Calculated properties

r2SCAN+rVV10 shifted to the HSE06 gap run on Rb2CuGeCl5 (space group Cmc21, No. 36) finished: onset of direct absorption at 1 per μm = 3.60 eV, calculated onset above band gap = 0.74 eV, onset of direct absorption at 10 per μm = 4.90 eV, direct absorption at 589 nm = 0.00 per μm, efficiency of an ideal solar cell 0.5 μm thick by direct absorption = 0.9 %
r2SCAN shifted to the HSE06 gap run on TlYCu2F8 (space group I422, No. 97) finished: onset of direct absorption at 1 per μm = 3.87 eV, calculated onset above band gap = 0.00 eV, onset of direct absorption at 10 per μm = 3.90 eV, direct absorption at 589 nm = 0.00 per μm, efficiency of an ideal solar cell 0.5 μm thick by direct absorption = 0.1 %
r2SCAN+rVV10 shifted to the HSE06 gap run on C7H6N2S (space group P21/m) finished: onset of direct absorption at 1 per μm = 4.23 eV, calculated onset above band gap = 0.07 eV, onset of direct absorption at 10 per μm = 4.29 eV, direct absorption at 589 nm = 0.00 per μm, efficiency of an ideal solar cell 0.5 μm thick by direct absorption = 0.0 %
r2SCAN+rVV10 shifted to the HSE06 gap run on Mg2Al2Te2Se3 (space group P-3m1, No. 164) finished: onset of direct absorption at 1 per μm = 3.02 eV, calculated onset above band gap = 0.44 eV, onset of direct absorption at 10 per μm = 3.75 eV, direct absorption at 589 nm = 0.00 per μm, efficiency of an ideal solar cell 0.5 μm thick by direct absorption = 3.4 %
r2SCAN shifted to the HSE06 gap run on CDO-type zeolite SiO2 (space group Cmcm, No. 63) finished: onset of direct absorption at 1 per μm = 9.01 eV, calculated onset above band gap = 1.69 eV, onset of direct absorption at 10 per μm = 9.46 eV, direct absorption at 589 nm = 0.00 per μm, efficiency of an ideal solar cell 0.5 μm thick by direct absorption = 0.0 %
r2SCAN+U+rVV10 shifted to the HSE06 gap run on CsMnI2Cl (space group P4/mmm, No. 123) finished: onset of direct absorption at 1 per μm = 3.63 eV, calculated onset above band gap = 0.39 eV, onset of direct absorption at 10 per μm = 4.29 eV, direct absorption at 589 nm = 0.00 per μm, efficiency of an ideal solar cell 0.5 μm thick by direct absorption = 0.7 %
r2SCAN+rVV10 shifted to the HSE06 gap run on CH3O4PZn (space group R-3, No. 148) finished: onset of direct absorption at 1 per μm = 6.94 eV, calculated onset above band gap = 0.14 eV, onset of direct absorption at 10 per μm = 7.77 eV, direct absorption at 589 nm = 0.00 per μm, efficiency of an ideal solar cell 0.5 μm thick by direct absorption = 0.0 %
r2SCAN shifted to the HSE06 gap run on Tl2MnTe3O12 (space group R-3m, No. 166) finished: onset of direct absorption at 1 per μm = 3.28 eV, calculated onset above band gap = 0.18 eV, onset of direct absorption at 10 per μm = 3.82 eV, direct absorption at 589 nm = 0.00 per μm, efficiency of an ideal solar cell 0.5 μm thick by direct absorption = 2.5 %
r2SCAN+rVV10 shifted to the HSE06 gap run on C8H12N2O6 (space group P21/c) finished: onset of direct absorption at 1 per μm = 5.13 eV, calculated onset above band gap = 0.00 eV, onset of direct absorption at 10 per μm = 6.00 eV, direct absorption at 589 nm = 0.00 per μm, efficiency of an ideal solar cell 0.5 μm thick by direct absorption = 0.0 %
r2SCAN shifted to the HSE06 gap run on LiYAs2O7 (space group C2, No. 5) finished: onset of direct absorption at 1 per μm = 5.98 eV, calculated onset above band gap = 0.16 eV, onset of direct absorption at 10 per μm = 6.85 eV, direct absorption at 589 nm = 0.00 per μm, efficiency of an ideal solar cell 0.5 μm thick by direct absorption = 0.0 %
r2SCAN+rVV10 shifted to the HSE06 gap run on ordered Ba0.25Sr0.75S (space group P4/mmm, No. 123) finished: onset of direct absorption at 1 per μm = 3.43 eV, calculated onset above band gap = 0.16 eV, onset of direct absorption at 10 per μm = 4.04 eV, direct absorption at 589 nm = 0.00 per μm, efficiency of an ideal solar cell 0.5 μm thick by direct absorption = 1.7 %
r2SCAN+rVV10 shifted to the HSE06 gap run on TlNpBr4 (space group C2/c, No. 15) finished: onset of direct absorption at 1 per μm = 2.95 eV, calculated onset above band gap = 0.00 eV, onset of direct absorption at 10 per μm = 4.47 eV, direct absorption at 589 nm = 0.00 per μm, efficiency of an ideal solar cell 0.5 μm thick by direct absorption = 5.0 %
r2SCAN+rVV10 shifted to the HSE06 gap run on RbSrZnBr5 (space group C2/c, No. 15) finished: onset of direct absorption at 1 per μm = 5.16 eV, calculated onset above band gap = 0.08 eV, onset of direct absorption at 10 per μm = 5.82 eV, direct absorption at 589 nm = 0.00 per μm, efficiency of an ideal solar cell 0.5 μm thick by direct absorption = 0.0 %
r2SCAN+rVV10 shifted to the HSE06 gap run on C24H26Cl2N4O12 (space group P2/c, No. 13) finished: onset of direct absorption at 1 per μm = 3.69 eV, calculated onset above band gap = 0.02 eV, onset of direct absorption at 10 per μm = 3.76 eV, direct absorption at 589 nm = 0.00 per μm, efficiency of an ideal solar cell 0.5 μm thick by direct absorption = 0.6 %
r2SCAN shifted to the HSE06 gap run on α-SbO2 finished: onset of direct absorption at 1 per μm = 3.58 eV, calculated onset above band gap = 0.29 eV, onset of direct absorption at 10 per μm = 4.38 eV, direct absorption at 589 nm = 0.00 per μm, efficiency of an ideal solar cell 0.5 μm thick by direct absorption = 1.1 %
r2SCAN+rVV10 shifted to the HSE06 gap run on C6H4O2NI (space group P21, No. 4) finished: onset of direct absorption at 1 per μm = 3.14 eV, calculated onset above band gap = 0.01 eV, onset of direct absorption at 10 per μm = 3.90 eV, direct absorption at 589 nm = 0.00 per μm, efficiency of an ideal solar cell 0.5 μm thick by direct absorption = 3.1 %